Calculated properties

According to r²SCAN, CoRh2Pt [P4/mmm] has a colour CIELAB (L*) of 89, a colour CIELAB (a*) of 1, a colour CIELAB (b*) of 1 and a colour CIELAB (C*) of 1. According to r²SCAN, Ta4Nb3Ni6 [No. 166] has a colour CIELAB (L*) of 80, a colour CIELAB (a*) of 2, a colour CIELAB (b*) of -1 and a colour CIELAB (C*) of 2. At the r²SCAN level, Sc5PdPt4 [No. 123] shows a colour CIELAB (L*) of 77, a colour CIELAB (a*) of -7, a colour CIELAB (b*) of 43 and a colour CIELAB (C*) of 44. At the r²SCAN level, Ti2RhPdAl2 [No. 187] shows a colour CIELAB (L*) of 81, a colour CIELAB (a*) of 1, a colour CIELAB (b*) of 2 and a colour CIELAB (C*) of 2. According to r²SCAN, Ga3Al2 [No. 2] has a colour CIELAB (L*) of 97, a colour CIELAB (a*) of 0.00, a colour CIELAB (b*) of 0.00 and a colour CIELAB (C*) of 0.00. According to r²SCAN, Sc4Ni2PdCu [No. 166] has a colour CIELAB (L*) of 69, a colour CIELAB (a*) of -1, a colour CIELAB (b*) of 7 and a colour CIELAB (C*) of 7. According to r²SCAN, ZrAg2Zn9 [No. 166] has a colour CIELAB (L*) of 79, a colour CIELAB (a*) of 4, a colour CIELAB (b*) of -2 and a colour CIELAB (C*) of 4. At the r²SCAN level, ScTa2Fe3 [No. 123] shows a colour CIELAB (L*) of 77, a colour CIELAB (a*) of 0.00, a colour CIELAB (b*) of -1 and a colour CIELAB (C*) of 1.